{"formula": "Pb3CdSSe3", "sg": "Amm2", "case": "Pm-type ordering", "xc": "HSE06 hybrid DFT", "median energy of optical excitations [eV]": 3.398}
{"formula": "MgK2Cl2I2", "sg": "I4/mmm", "case": "at a pressure of 2 GPa", "xc": "DFT-LDA", "median energy of optical excitations [eV]": 7.765}
{"formula": "Sn2BiScCa2O9", "sg": "Cmmm", "xc": "r2SCAN meta-GGA", "median energy of optical excitations [eV]": 6.848}
{"formula": "NaAg3ZrSe2S2", "sg": "Cmm2", "xc": "DFT (PBEsol)", "median energy of optical excitations [eV]": 4.613}
{"formula": "RhKGeS4", "sg": "Imma", "xc": "DFT (PBEsol)", "median energy of optical excitations [eV]": 3.133}
{"formula": "SnBaO2", "sg": "Pmmn", "xc": "HSE06+BSE", "median energy of optical excitations [eV]": 5.394}
{"formula": "Y2VAsO8", "sg": "I-4", "xc": "SCAN", "median energy of optical excitations [eV]": 8.411}
{"formula": "InAlGa4Y2N8", "sg": "Amm2", "xc": "r2SCAN meta-GGA", "median energy of optical excitations [eV]": 6.533}
{"formula": "HfSiC2", "sg": "R3m", "case": "uniaxial [0001] strain of +1.5%", "xc": "DFT (PBEsol)", "median energy of optical excitations [eV]": 3.931, "E_strained − E_unstrained [meV per atom]": 2.985, "uniaxial tensile stress (negative in compression) [GPa]": 4.989}
{"formula": "Sn2Al2AgLiSe8", "sg": "Imm2", "case": "uniaxial [001] strain of +1.5%", "xc": "r2SCAN meta-GGA", "median energy of optical excitations [eV]": 4.681, "E_strained − E_unstrained [meV per atom]": 0.612, "uniaxial tensile stress (negative in compression) [GPa]": 0.571}
{"formula": "AlGaIn2N4", "sg": "Amm2", "xc": "r2SCAN meta-GGA", "median energy of optical excitations [eV]": 6.669}
{"formula": "TaLaMg2O6", "sg": "R-3", "case": "at a pressure of 2.5 GPa", "xc": "r2SCAN meta-GGA", "median energy of optical excitations [eV]": 8.957}
{"formula": "chalcopyrite MgSiAs2", "sg": "I-42d", "xc": "SCAN", "median energy of optical excitations [eV]": 4.532}
{"formula": "NaHg2InS4", "sg": "Cm", "xc": "r2SCAN meta-GGA", "median energy of optical excitations [eV]": 4.751}
{"formula": "Rb2TeO2F4", "sg": "I4/m", "xc": "r2SCAN meta-GGA", "median energy of optical excitations [eV]": 12.79}
{"formula": "K2CuAgHf2Se6", "sg": "Amm2", "case": "on the lattice of K2CuAgHf2S6", "xc": "DFT (PBEsol)", "median energy of optical excitations [eV]": 3.567}
{"formula": "GaCsSe2", "sg": "Immm", "case": "at a pressure of 8 GPa", "xc": "DFT (PBEsol)", "median energy of optical excitations [eV]": 5.486}
{"formula": "CuSrSF", "sg": "P4/nmm", "case": "uniaxial [001] strain of -1.2%", "xc": "r2SCAN meta-GGA", "median energy of optical excitations [eV]": 6.820, "E_strained − E_unstrained [meV per atom]": 0.626, "uniaxial tensile stress (negative in compression) [GPa]": -0.848}
{"formula": "AgBaPO4", "sg": "I-4", "xc": "MGGAC", "median energy of optical excitations [eV]": 11.61}
{"formula": "Ba2BiSbO6", "sg": "R-3", "xc": "G0W0+BSE", "median energy of optical excitations [eV]": 7.403}
{"formula": "InNbO4", "sg": "P2/c", "case": "+0.5% uniaxial strain along [010]", "xc": "r2SCAN meta-GGA", "median energy of optical excitations [eV]": 7.477, "E_strained − E_unstrained [meV per atom]": 0.163, "uniaxial tensile stress (negative in compression) [GPa]": 0.815}
{"formula": "CaCsSbCl6", "sg": "P312", "case": "under biaxial strain of +0.5% in the (0001) plane", "xc": "MGGAC", "median energy of optical excitations [eV]": 8.866}
{"formula": "CdPb3S4", "sg": "P-43m", "xc": "r2SCAN meta-GGA", "median energy of optical excitations [eV]": 4.708}
{"formula": "Ge2Bi2S5", "sg": "P-3m1", "case": "under biaxial strain of +1.2% in the (0001) plane", "xc": "r2SCAN+rVV10", "median energy of optical excitations [eV]": 2.895, "E_strained − E_unstrained [meV per atom]": 2.178, "mean in-plane normal stress in the tension-positive convention [GPa]": 1.326}
{"formula": "CuGa4AlTe8", "sg": "P-42m", "case": "+1.5% uniaxial strain along [001]", "xc": "r2SCAN meta-GGA", "median energy of optical excitations [eV]": 3.888, "E_strained − E_unstrained [meV per atom]": 0.836, "uniaxial tensile stress (negative in compression) [GPa]": 0.598}
{"formula": "ZnO2", "sg": "Pa-3", "xc": "r2SCAN meta-GGA", "median energy of optical excitations [eV]": 10.06}
{"formula": "Ga4P3As", "sg": "I-42m", "case": "at the lattice parameters of Ga4P3Sb", "xc": "DFT (PBEsol)", "median energy of optical excitations [eV]": 3.958}
{"formula": "Cu2BeGeS4", "sg": "I-4", "xc": "r2SCAN meta-GGA", "median energy of optical excitations [eV]": 5.457}
{"formula": "SrPbPBr", "sg": "R3m", "xc": "HSE06+BSE", "median energy of optical excitations [eV]": 3.966}
{"formula": "monoclinic Al2SrO4", "case": "under biaxial strain of -1.5% in the (010) plane", "xc": "r2SCAN meta-GGA", "median energy of optical excitations [eV]": 11.90, "E_strained − E_unstrained [meV per atom]": 3.396, "mean in-plane normal stress in the tension-positive convention [GPa]": -2.438}
{"formula": "CdBa3O4", "sg": "Amm2", "case": "at the lattice parameters of Ba3PbO4", "xc": "r2SCAN meta-GGA", "median energy of optical excitations [eV]": 7.096}
{"formula": "La2Si2O7", "sg": "C2/m", "case": "at a pressure of 10 GPa", "xc": "r2SCAN meta-GGA", "median energy of optical excitations [eV]": 11.26}